Simulation summary

At the PBE0@PBE level, ordered Hf0.5Zr0.5O2 (space group Pc) shows a calculated widest gap near the Fermi level of 6.742 eV and a calculated gap between filled and empty levels of 6.742 eV.
According to PET-OMat-S (machine-learned potential), the (0001) surface of Fe3Sn (space group P63/mmc) (4.3 Å film) has a surface energy of 1.39 J/m2.
According to SevenNet-l3i5+D3(BJ) (machine-learned potential), a neutral vacant N site (site 3 of 3) in Al5GaN6 (space group P31m) (36-atom supercell, elemental reference states) has a defect formation energy of 5.76 eV.
According to SevenNet-0+D3(BJ) (machine-learned potential), normal spinel magnesium indate has a highest zone-centre vibration of the computed cell of 576.0 cm⁻¹.